Simulation summary

MnFe [P4/nmm]
functional: PBEsol
remark: doubtful
net magnetic moment μ: 1.5 Bohr magnetons per atom

Fe5PdPt6 [Cmmm]
functional: WC
net magnetic moment μ: 1.5 Bohr magnetons per atom